Computed values

According to GGA-PBEsol, the band of the antisymmetric deformation of SiH3 bonded to Ge (mixed with the antisymmetric deformation of SiH3 bonded to Si; 2 modes per cell) at the reacting site after the step Si2H6(g) → SiH3* + SiH3* (at neighbouring atoms of two dimers in one row (bare Si and bare Ge)) on otherwise H-covered Si(001)-2×1 (2.4 nm² cell) (remark: not checked against measurements; the product may have lower forms; rough, from few k-points) has an infrared band strength per cell, summed over the two in-plane axes of 150 km/mol. At the rev-vdW-DF2 level, the band of the Si-O stretch of OH bonded to Si (mixed with the motion of the slab's own bonds; the lower in wavenumber of 2 such; one mode per cell) at the reacting site after the step O-H* + HfCl4 → O-HfCl3* + HCl on alpha-cristobalite SiO₂ (101) surface carrying 4.9 × 10¹⁴ single silanols/cm² (1.6 nm² supercell) (remark: not checked against measurements; the product may have lower forms) shows an infrared intensity per cell for polarization perpendicular to the surface of 35 km/mol.